Calculated properties

Formula; Space group; System; Theory; Remark; Result
CuAu-ordered copper indium sulfide; -; tungsten incorporated on the indium sublattice, sublattice concentration 1/8; BLYP; -; "total spin magnetic moment of the cell 1 μ_B; max. atomic spin moment ms 0.663 μ_B"
Li5CuO4; C2/m, monoclinic; neutral vacancy on the copper sublattice, cell size N_atoms = 40; r²SCAN; -; "total spin magnetic moment of the cell 3 μ_B; max. atomic spin moment ms 0.628 μ_B"
Cs2CaCl2I2; I4/mmm, tetragonal; (100) facet, 10.8 Å thick; PBEsol+D3(BJ); -; theoretical E_gap 4.24 eV
TaFe4In; F-43m, cubic; neutral tantalum antisite on the iron site, 24 atoms per supercell, pure elements as reference; r²SCAN; doubtful; defect formation energy 0.81 eV